Simulation summary

Calculations on CSi9 (Imm2) with PBEsol yield a density ρ of 2.484 g/cm³, a mean nearest-neighbour distance of 2.174 angstrom, a unit-cell edge length a of 3.666 angstrom, a b of 18.57 angstrom, a lattice constant c of 5.199 angstrom and a mean distance d_avg of the 4 nearest atoms from the C site of 1.999 angstrom.

With MS2, we obtain for trigonal Mg4GeSiO8 (P3m1) ((0001) biaxial strain, ε = +1.5%) a calculated E_gap of 4.04 eV.

Calculations on monoclinic HfVS4 (Pc) with PBEsol yield a density of states within about 0.4 eV of the Fermi energy of 0.289 states/eV per atom, a spin polarization ratio near the Fermi energy of 84.54 % and a maximum spin magnetic moment on a single atom of 1.448 Bohr magnetons.

Calculations on CaLuB6C6 (R3m) with PBEsol (remark: doubtful) yield a density of states within about 0.4 eV of the Fermi energy of 0.252 states/eV per atom.